compound; case; method; remark; result
adsorbate-free Si(111) (2×2) surface with adatoms and rest atoms; O atom (bonded to H and C, and to Si of the surface) of intact adsorbed EtOH, at a coverage of 0.65/nm²; HSE06 ΔSCF on r2SCAN+rVV10 geometries; the real surface's full reconstruction is left out; BE(O 1s) relative to E_vac of the surface prior to adsorption (single-line experimental calibration) 539.55 eV
anatase TiO₂(001) hydroxylated to 4.7 terminal OH groups/nm²; "surface O atom (bonded to H and Ti, and to Ti of the adsorbate; 0.3 Å above the adsorbate-free surface's top heavy atom) beside the adsorbed product of the step O-H* + TiBr4 → O-TiBr3* + HBr, at a coverage of 0.78/nm²"; HSE06 ΔSCF on r2SCAN+rVV10 geometries; "its lab check passed, but had no case like this; the real surface's full reconstruction is left out; the product may have lower forms"; "BE(O 1s) relative to E_vac of the surface prior to adsorption (single-line experimental calibration) 537.41 eV; O 1s chemical shift referenced to the substrate's own O 1s line 1.65 eV"
α-cristobalite SiO₂(101) slab with single (Q3) silanols at a coverage of 4.9 nm⁻²; "O atom (in C4H12NO3Si; bonded to 2 O) of the adsorbed product of the step O-SiH2(NEt2)* + O3 → O-SiH(NEt2)(OOOH)* (earlier: SiH2(NEt2)2 binds at O-H and loses NEt2 as HNEt2), at a coverage of 0.61/nm²"; PBEsol ΔSCF on r2SCAN+rVV10 geometries; "its lab check passed, but had no case like this; the product may have lower forms; less sure, as electrons probably drifted into a level that the hole pulls down"; "BE(O 1s) relative to E_vac of the surface prior to adsorption (single-line experimental calibration) 540.99 eV; O 1s chemical shift referenced to the substrate's own O 1s line 3.05 eV"
amorphous HfO2 with 6.7 F per nm²; O atom (bonded to C, and to 2 Hf of the surface) of intact adsorbed HCOOH, coverage 0.84 per nm²; PBEsol ΔSCF on r2SCAN+rVV10 geometries; "its lab check passed, but had no case like this; one small patch, and a learned potential made the glass; the surface is metastable, as it has a lower form; at best metastable, as a reacted form is lower; a bond of the surface opens"; "BE(O 1s) relative to E_vac of the surface prior to adsorption (single-line experimental calibration) 539.08 eV; O 1s chemical shift referenced to the substrate's own O 1s line 3.30 eV"
OH-terminated m-ZrO₂(1̄11) (4.5 bridging OH nm⁻²); O atom (bonded to C, and to Zr of the surface) of intact adsorbed benzaldehyde, at a coverage of 0.75/nm²; r2SCAN ΔSCF on r2SCAN+rVV10 geometries; "its lab check passed, but had no case like this; a bond of the surface opens"; "BE(O 1s) relative to E_vac of the surface prior to adsorption (single-line experimental calibration) 535.43 eV; O 1s chemical shift referenced to the substrate's own O 1s line 0.77 eV; initial-state contribution to the O 1s core-level shift relative to the substrate peak -0.20 eV; final-state component of the O 1s CLS (referenced to the substrate line) 0.97 eV"
adsorbate-free β-Ga₂O₃(010); "surface O atom (bonded to 2 Ga, and to Al of the adsorbate; 0.4 Å above the adsorbate-free surface's top heavy atom) beside reacted AlMe3 (split into C2H6Al (on Ga and O) and CH3 (on Ga)), at a coverage of 0.73/nm²"; PBEsol ΔSCF on r2SCAN+rVV10 geometries; "its lab check passed, but had no case like this; the surface is metastable, as it has a lower form; other products may be lower"; "BE(O 1s) relative to E_vac of the surface prior to adsorption (single-line experimental calibration) 537.78 eV; O 1s chemical shift referenced to the substrate's own O 1s line 1.36 eV"
bare GaAs(110) surface; O atom (bonded to Ru) of intact adsorbed RuO4, at a coverage of 0.74/nm²; PBEsol ΔSCF on r2SCAN+rVV10 geometries; "its lab check passed, but had no case like this; partly dissociated, with a bond stretched by over 18%; a bond of the surface opens; less sure, as electrons probably drifted into a level that the hole pulls down"; BE(O 1s) relative to E_vac of the surface prior to adsorption (single-line experimental calibration) 535.53 eV
Mo(110)-(2×1)-O (θ = 1/2, 3-fold hollow sites); "O atom (in C4H10O3P; bonded to H and P; donating an H bond to O) of reacted BuPO3H2 (split into C4H10O3P (on Mo) and H (on O)), at a coverage of 0.55/nm²"; PBEsol ΔSCF on r2SCAN+rVV10 geometries; "its lab check passed, but had no case like this; other products may be lower"; BE(O 1s) relative to the Fermi edge with single-line experimental calibration 533.34 eV
Ta₂O₅ (amorphous, 4.7 surface OH per nm²); "surface O atom (bonded to H and Ta, and to Al of the adsorbate; 1.0 Å below the adsorbate-free surface's top heavy atom) beside the adsorbed product of the step O-H* + AlMe2(OiPr) → O-AlMe(OiPr)* + CH4, at a coverage of 0.79/nm²"; PBEsol ΔSCF on r2SCAN+rVV10 geometries; "its lab check passed, but had no case like this; one small patch, and a learned potential made the glass; the surface is metastable, as it has a lower form; the product may have lower forms"; "BE(O 1s) relative to E_vac of the surface prior to adsorption (single-line experimental calibration) 536.94 eV; O 1s chemical shift referenced to the substrate's own O 1s line 1.59 eV"
monoclinic HfO₂(001) film with TaN(001) top and bottom electrodes; "O atom (bonded to 4 Hf at 2.12 to 2.21 Å; 2.6 Å from the defect's centre; 4.6 Å into the monoclinic HfO2(001) from the electrode's outer plane) at an O vacancy (2.0 Å into the monoclinic HfO2(001) from the electrode's outer plane) in a stack"; LAK ΔSCF on r2SCAN geometries; "atoms' shifts narrowly missed their lab check; one small model of the interface; the stack has a lower, rebuilt form; atoms move off their sites; the oxide's binding energies are probably too high"; O 1s CEBE (zero at EF, scale calibrated to one measured line) 532.32 eV
a-Si₂N₂O with 1.7 NH₂/nm², 3.4 OH/nm² and 3.4 NH/nm²; O atom (bonded to N of the surface) of reacted O2 (split into O (on N) and O (on Si)), at a coverage of 0.85/nm²; HSE06 ΔSCF on r2SCAN+rVV10 geometries; "its lab check passed, but had no case like this; one small patch, and a learned potential made the glass; the surface is metastable, as it has a lower form; other products may be lower; less sure, as electrons probably drifted into a level that the hole pulls down"; "BE(O 1s) relative to E_vac of the surface prior to adsorption (single-line experimental calibration) 538.31 eV; O 1s chemical shift referenced to the substrate's own O 1s line 1.99 eV"
pristine α-Al₂O₃(11̄02); "surface O atom (bonded to 3 Al, and to C of the adsorbate; 0.2 Å above the adsorbate-free surface's top heavy atom) beside intact adsorbed acetic acid, at a coverage of 0.82/nm²"; HSE06 ΔSCF on r2SCAN+rVV10 geometries; at best metastable, as a reacted form is lower; "BE(O 1s) relative to E_vac of the surface prior to adsorption (single-line experimental calibration) 537.29 eV; O 1s chemical shift referenced to the substrate's own O 1s line 1.38 eV"
hydroxylated rutile SnO₂(110) with 4.7 terminal and 4.7 bridging OH per nm²; "surface O atom (bonded to H and Sn, and to Ti of the adsorbate; 0.1 Å above the adsorbate-free surface's top heavy atom) beside the adsorbed product of the step O-H* + TiCl4 → O-TiCl3* + HCl, at a coverage of 0.78/nm²"; HSE06 ΔSCF on r2SCAN+rVV10 geometries; "its lab check passed, but had no case like this; the product may have lower forms"; "BE(O 1s) relative to E_vac of the surface prior to adsorption (single-line experimental calibration) 536.94 eV; O 1s chemical shift referenced to the substrate's own O 1s line 0.91 eV"
adsorbate-free Ru(0001); "O atom (in CO; bonded to C) of the adsorbed product of the step W(CO)6 → W(CO)5* + CO*, at a coverage of 0.99/nm²"; PBEsol ΔSCF on r2SCAN+rVV10 geometries; "its lab check passed, but had no case like this; the product may have lower forms"; BE(O 1s) relative to the Fermi edge with single-line experimental calibration 531.76 eV
adsorbate-free Cu(111); "O atom (bonded to C and Hf; one of 2 alike) of intact adsorbed Hf(OtBu)4, at a coverage of 0.67/nm²"; RPBE ΔSCF on r2SCAN+rVV10 geometries; its lab check passed, but had no case like this; BE(O 1s) relative to the Fermi edge with single-line experimental calibration 530.98 eV
hydroxylated hexagonal La2O3(0001), with 10.0 OH per nm²; "surface O atom (bonded to 4 La; 3.1 Å below the adsorbate-free surface's top heavy atom) beside intact adsorbed HCOOH, coverage 0.83 per nm²"; HSE06 ΔSCF on r2SCAN+rVV10 geometries; "its lab check passed, but had no case like this; one of several forms of this termination; the surface is metastable, as it has a lower form; at best metastable, as a reacted form is lower; a bond of the surface opens; a little less sure, as it converged slowly"; BE(O 1s) relative to E_vac of the surface prior to adsorption (single-line experimental calibration) 531.72 eV